cubic gallium arsenide, Mn$_{Ga}$, global-minimum configuration found for each charge state | DD-r2SCAN | (0/-1) charge transition level above the VBM 0.15 eV | d(E$_{T}$ − E$_{V}$)/dp, 0/-1 level 5 meV/GPa | pressure coefficient of the depth of the (0/-1) charge transition level below the conduction band edge 108 meV/GPa; vs experimental value: GaAs (zincblende, F-43m): defect level above the valence band 0.11 eV (for Mn, acceptor, Ga site)
indium gallium zinc oxide (space group R3m, no. 160), Mg$_{Ga}$ | DD-RSH-CAM (remark: a lower state may be missing; the host's gap may be too wide; this method missed its lab check) | (0/-1) charge transition level above the VBM 1.92 eV | (0/-1) charge transition level below the CBM 2.54 eV
α-quartz silica, nearest-neighbor F$_{i}$–C$_{O}$ pair, global-minimum configuration found for each charge state | r2SCAN (remark: not checked against measurements) | (0/-1) charge transition level above the VBM 4.73 eV | d(E$_{T}$ − E$_{V}$)/dp, 0/-1 level 8 meV/GPa | pressure coefficient of the depth of the (0/-1) charge transition level below the conduction band edge 85 meV/GPa
2H-molybdenum disulfide, Nb$_{Mo}$ | r2SCAN+rVV10 with HSE06 band edges + a hydrogenic model with r2SCAN's band mass (remark: less sure for a partly filled d or f shell; this method missed its lab check) | (0/-1) charge transition level above the VBM 0.09 eV | (0/-1) charge transition level below the CBM 1.39 eV
additional manganese atom in the amorphous SiO$_{2}$ matrix, averaged over the lowest-energy site in each cell | PBEsol on r2SCAN geometries (remark: not checked against measurements; a learned potential made the glass) | (+2/0) charge transition level above the VBM 2.88 eV
2H-WS2 (space group P63/mmc), interstitial H | r2SCAN+rVV10 with HSE06 band edges (remark: a charge may not be stable; not checked against measurements) | (+1/0) charge transition level above the VBM 0.98 eV | (+1/0) charge transition level below the CBM 0.60 eV | (0/-1) charge transition level above the VBM 1.18 eV | (0/-1) charge transition level below the CBM 0.40 eV
magnesium atom replacing tin in a free-standing 1T-SnS$_{2}$ monolayer | r2SCAN+rVV10+SOC (remark: one charge is never the lowest in HSE06 (negative U); such values missed their lab check) | (0/-1) charge transition level above the VBM 1.54 eV | (0/-1) charge transition level below the CBM 0.42 eV | CTL (0/-1) w.r.t. vacuum -5.57 eV | (-1/-2) charge transition level above the VBM 1.28 eV | (-1/-2) charge transition level below the CBM 0.68 eV | CTL (-1/-2) w.r.t. vacuum -5.83 eV
B-tantalum pentoxide, Mo$_{i}$ | G0W0 from r2SCAN + r2SCAN relaxation energies (remark: a lower state may be missing; less sure for a partly filled d or f shell; the host's gap is unsure; not converged with the cell's size; not checked against measurements) | (+1/0) charge transition level above the VBM 3.60 eV
PZT 50/50 (space group R3m, no. 160), Ta$_{i}$ | DD-RSH-CAM (remark: a lower state may be missing; the guest may have taken a host atom's site; spin-orbit coupling matters here, and is left out; less sure for a partly filled d or f shell; an unsure finite-size correction; this method missed its lab check) | (+5/+4) charge transition level above the VBM 2.71 eV | (+5/+4) charge transition level below the CBM 1.68 eV
monoclinic zirconia, Ta$_{i}$ | HSE06 (remark: a lower state may be missing; spin-orbit coupling matters here, and is left out; less sure for a partly filled d or f shell; a charge may not be stable; the host's gap may be too narrow; this method missed its lab check) | (+4/+3) charge transition level above the VBM 3.24 eV | (+4/+3) charge transition level below the CBM 2.03 eV | (+3/+2) charge transition level above the VBM 3.27 eV | (+3/+2) charge transition level below the CBM 1.99 eV
polar orthorhombic hafnium oxide (space group Pca2$_{1}$, no. 29), As$_{O}$, Wyckoff 4a site, coordinated by 3 Hf and 1 O, mean neighbour distance 2.21 Å | r2SCAN with HSE06 band edges (remark: an unsure finite-size correction; the host's gap may be too narrow; this method missed its lab check) | (+5/+3) charge transition level above the VBM 2.17 eV | (+5/+3) charge transition level below the CBM 3.92 eV
InAl7N8 (space group Cm), Au on Al's site, an ordered alloy, on the 4b site with 4 N neighbours at a mean 1.90 Å | r2SCAN with HSE06 band edges (remark: spin-orbit coupling matters here, and is left out; less sure for a partly filled d or f shell; a lower state may be missing; the host's gap may be too narrow) | (+1/0) charge transition level above the VBM 1.11 eV | (+1/0) charge transition level below the CBM 3.42 eV | (0/-1) charge transition level above the VBM 1.89 eV | (0/-1) charge transition level below the CBM 2.64 eV
cubic zinc selenide, Hf$_{Zn}$ | r2SCAN with HSE06 band edges + a polaron self-interaction correction (remark: spin-orbit coupling matters here, and is left out; less sure for a partly filled d or f shell; the host's gap may be too narrow) | (+2/+1) charge transition level above the VBM 1.66 eV | (+2/+1) charge transition level below the CBM 0.76 eV
alpha-beryllium oxide, As$_{O}$ | HSE06 (remark: an unsure finite-size correction; the host's gap may be too narrow; not checked against measurements) | (+5/+3) charge transition level above the VBM 2.18 eV | (+5/+3) charge transition level below the CBM 7.38 eV
O_i in a-In-Ga-Zn-O (In:Ga:Zn = 3:2:1), at a site where it rests at charge 0 as a peroxide ion, with O bonded to In at 2.13 Å, and O bonded to In at 2.26 Å, In at 2.36 Å, In at 2.37 Å | HSE06 (remark: a learned potential made the glass; not checked against measurements, and a related check on crystals missed; one site in one model) | (0/-2) charge transition level above the VBM 1.81 eV
Al$_{3}$N$_{4}$Y (space group Cm, no. 8), C$_{Al}$, ordered alloy, Wyckoff position 2a, coordinated by 4 N at an average distance of 1.96 Å | DD-RSH-CAM (remark: this method missed its lab check) | (+1/-1) charge transition level above the VBM 3.03 eV | (+1/-1) charge transition level below the CBM 1.24 eV
4H-silicon carbide, nearest-neighbor H$_{i}$–N$_{C}$ pair, C(k) site, total magnetization 1 μ_B (q = +1) and 0 μ_B (q = 0) | r2SCAN (remark: one charge is never the lowest (negative U); this method missed its lab check) | (+1/0) charge transition level above the VBM 0.10 eV | (+1/0) charge transition level below the CBM 2.51 eV
diamond cubic Si (space group Fd-3m), Pt on Si's site next to interstitial H, net spin 0 μB at charge +1 and 1 μB at charge 0 | DD-r2SCAN | (+1/0) charge transition level above the VBM 0.30 eV | (+1/0) charge transition level below the CBM 0.85 eV
one extra Al atom in phosphosilicate glass whose P:Si atomic ratio is 1:8, averaged over the lowest-energy site in each cell | r2SCAN+rVV10 on r2SCAN geometries (remark: not checked against measurements; the glass is a bond-switching model; charge or spin leaves the guest in some cells) | (+1/0) charge transition level above the VBM 3.16 eV
2H-MoTe2 (space group P63/mmc), Si on Mo's site | HSE06 (remark: a charge may not be stable) | (-1/-2) charge transition level above the VBM 1.13 eV | (-1/-2) charge transition level below the CBM 0.08 eV
zirconium atom replacing sulfur in a free-standing 1T-ZrS$_{2}$ monolayer | HSE06 (remark: the same atoms are lower as another defect; a charge is only barely stable; such values missed their lab check) | (0/-1) charge transition level above the VBM 2.02 eV | (0/-1) charge transition level below the CBM 0.03 eV | CTL (0/-1) w.r.t. vacuum -5.08 eV
tausonite (strontium titanate), W$_{i}$ | G0W0 from r2SCAN + r2SCAN relaxation energies (remark: a lower state may be missing; spin-orbit coupling matters here, and is left out; less sure for a partly filled d or f shell; the host's gap is unsure; a doubtful quasiparticle; not converged with the cell's size; not checked against measurements) | (+5/+4) charge transition level above the VBM 2.74 eV
wurtzite gallium nitride, Ir$_{Ga}$ | DD-RSH-CAM (remark: spin-orbit coupling matters here, and is left out; less sure for a partly filled d or f shell) | (+2/+1) charge transition level above the VBM 1.67 eV | (+2/+1) charge transition level below the CBM 1.96 eV | (+1/0) charge transition level above the VBM 2.23 eV | (+1/0) charge transition level below the CBM 1.41 eV | (0/-1) charge transition level above the VBM 2.80 eV | (0/-1) charge transition level below the CBM 0.84 eV
h-boron nitride (space group P6$_{3}$/mmc, no. 194), Ag$_{B}$ | HSE06 (remark: less sure for a partly filled d or f shell; the host's gap may be too narrow) | (-1/-2) charge transition level above the VBM 3.69 eV | (-1/-2) charge transition level below the CBM 1.82 eV